Simulation summary

Q: What does r2SCAN meta-GGA give for MgHg2ZnO4 (Pmmm) (P = 8 GPa)?
A: The density of states within about 0.2 eV of the Fermi energy is 0.120 states/eV per atom.

Q: What does DFT (PBE) give for PdNi3 (Cmmm) (under biaxial strain of -2.4% in the (100) plane)?
A: The density of states within about 0.2 eV of the Fermi energy is 1.547 states/eV per atom, the near-EF spin polarization is -77.33 % and the largest on-site spin moment is 0.750 Bohr magnetons.

Task: estimate the WC result for Cr6BSnSi (P-6).
Answer: density of states within about 0.2 eV of the Fermi energy 0.884 states/eV per atom

Task: estimate the DFT (PBE) result for La2CCl (R-3m).
Answer: density of states within about 0.2 eV of the Fermi energy 0.394 states/eV per atom and mean Fermi speed 4.881 10⁵ m/s

Task: estimate the revTPSS result for Sn4Ge3C3 (Imm2).
Answer: density of states within about 0.2 eV of the Fermi energy 0.242 states/eV per atom

Q: What does r2SCAN+rVV10 give for Ga4N3Sb (P3m1) (P = 0.5 GPa)?
A: The density of states within about 0.2 eV of the Fermi energy is 0.127 states/eV per atom.

Task: estimate the DFT-LDA result for BaMn2SnO6 (P4/mmm) (P = 1.5 GPa).
Answer: density of states within about 0.2 eV of the Fermi energy 0.261 states/eV per atom, near-EF spin polarization 50.27 % and largest on-site spin moment 2.747 Bohr magnetons

Q: What does DFT-LDA give for a free-standing 2D crystal of NbS2 (niobium disulphide)?
A: The density of states within about 0.2 eV of the Fermi energy is 0.880 states/eV per atom.

Task: estimate the DFT-LDA result for ScAgO3 (Pm-3m) (remark: doubtful).
Answer: density of states within about 0.2 eV of the Fermi energy 0.270 states/eV per atom

Task: estimate the optB88-vdW result for η-Cu2In (P63/mmc) (P = 7.5 GPa).
Answer: density of states within about 0.2 eV of the Fermi energy 0.185 states/eV per atom

Task: estimate the r2SCAN meta-GGA result for TaHfC (P3m1).
Answer: density of states within about 0.2 eV of the Fermi energy 0.845 states/eV per atom and mean Fermi speed 3.242 10⁵ m/s

Q: What does r2SCAN+rVV10 give for NaCu4Se3 (P4/mmm)?
A: The density of states within about 0.2 eV of the Fermi energy is 0.370 states/eV per atom.

Q: What does PBE+D3(BJ) give for NaGaS2 (P-6m2) (at the lattice parameters of InGaS2)?
A: The density of states within about 0.2 eV of the Fermi energy is 0.641 states/eV per atom.

Task: estimate the TPSS result for AgIn2Sn2 (Fmm2) (at 4 GPa).
Answer: density of states within about 0.2 eV of the Fermi energy 0.436 states/eV per atom

Task: estimate the AM05 result for La2Ag4PbGa (R-3m) (+1.8% shear strain between [1-100] and [0001]).
Answer: density of states within about 0.2 eV of the Fermi energy 0.271 states/eV per atom

Task: estimate the DFT (PBEsol) result for Hf2Cd (I4/mmm).
Answer: density of states within about 0.2 eV of the Fermi energy 0.677 states/eV per atom and mean Fermi speed 3.338 10⁵ m/s

Q: What does DFT (PBEsol) give for AuNi2Sn (P-6m2)?
A: The density of states within about 0.2 eV of the Fermi energy is 0.537 states/eV per atom and the mean Fermi speed is 4.540 10⁵ m/s.

Q: What does rev-vdW-DF2 give for HfTi3Si3Ge (Pm)?
A: The density of states within about 0.2 eV of the Fermi energy is 0.307 states/eV per atom.

Task: estimate the DFT (PBE) result for α-Sn (Fd-3m).
Answer: density of states within about 0.2 eV of the Fermi energy 0.080 states/eV per atom

Q: What does DFT (PBE) give for PbGe2SnTe5 (P3m1) (under biaxial strain of +2% in the (0001) plane)?
A: The density of states within about 0.2 eV of the Fermi energy is 0.474 states/eV per atom.

Task: estimate the DFT-LDA result for W (Im-3m).
Answer: density of states within about 0.2 eV of the Fermi energy 0.466 states/eV per atom, mean Fermi speed 8.247 10⁵ m/s, Voigt–Reuss–Hill shear modulus 161.1 GPa, Young's modulus E in the Hill approximation 417.1 GPa, elastic stiffness constant C11 571.1 GPa and elastic stiffness constant C12 223.1 GPa
When it is measured, the shear modulus is 160.6 GPa (bcc), the Young's modulus is 406 GPa, the C11 is 515 GPa (single crystal) and the C12 is 198 GPa (bcc, single crystal, 298 K).

Q: What does DFT (PBEsol) give for Fe2Co3Pd3 (P-4m2)?
A: The density of states within about 0.2 eV of the Fermi energy is 0.734 states/eV per atom, the near-EF spin polarization is -61.80 % and the largest on-site spin moment is 2.969 Bohr magnetons.

Task: estimate the DFT (PBE) result for NiCu3 (Cmmm).
Answer: density of states within about 0.2 eV of the Fermi energy 0.528 states/eV per atom and mean Fermi speed 4.766 10⁵ m/s

Task: estimate the DFT (PBE) result for ZrCd (P4/nmm) (at the lattice parameters of ZrAg).
Answer: density of states within about 0.2 eV of the Fermi energy 0.893 states/eV per atom and mean Fermi speed 3.251 10⁵ m/s

Q: What does r2SCAN+rVV10 give for TaMoS3Se (P3m1)?
A: The density of states within about 0.2 eV of the Fermi energy is 0.406 states/eV per atom.

Task: estimate the DFT (PBE) result for cubic Laves phase MgZn2.
Answer: density of states within about 0.2 eV of the Fermi energy 0.252 states/eV per atom

Q: What does SCAN give for NiHgSi4 (P4/mmm) (at 6 GPa)?
A: The density of states within about 0.2 eV of the Fermi energy is 0.402 states/eV per atom.

Task: estimate the r2SCAN meta-GGA result for CoPdFe (P-3m1).
Answer: density of states within about 0.2 eV of the Fermi energy 0.666 states/eV per atom, near-EF spin polarization -60.10 % and largest on-site spin moment 3.097 Bohr magnetons

Task: estimate the r2SCAN meta-GGA result for antiperovskite Sc3AlC (Pm-3m) (on the lattice of Sc3GaC) (remark: doubtful).
Answer: density of states within about 0.2 eV of the Fermi energy 0.130 states/eV per atom

Task: estimate the DFT (PBEsol) result for Pt6Si2Ge (P-6) ([0001]–[11-20] shear strain: +1.8%).
Answer: density of states within about 0.2 eV of the Fermi energy 0.204 states/eV per atom, strain energy per atom 1.322 meV atom⁻¹ and shear stress σs 1.599 GPa

Q: What does DFT (PBEsol) give for Fe2Co (Fmmm) (remark: doubtful)?
A: The density of states within about 0.2 eV of the Fermi energy is 0.793 states/eV per atom.

Q: What does GFN1-xTB (tight binding) give for InB3As4 (R3m) (at 3 GPa)?
A: The density of states within about 0.2 eV of the Fermi energy is 0.213 states/eV per atom.